Computed values

According to G0W0@ωB97X-D3(BJ)//ωB97X-D3(BJ), gaseous Ga(NHMe)3 (name: tris(methylamido)gallium) (remark: not checked against measurements) has an IE of occupied level 2, numbered from the top with degenerate levels merged of 9.5 eV, an IE of occupied level 3, numbered from the top with degenerate levels merged of 11.7 eV, an IE of occupied level 4, numbered from the top with degenerate levels merged of 13.3 eV, an IE of occupied level 5, numbered from the top with degenerate levels merged of 13.9 eV, an IE of occupied level 6, numbered from the top with degenerate levels merged of 14.6 eV and an IE of occupied level 7, numbered from the top with degenerate levels merged of 14.8 eV.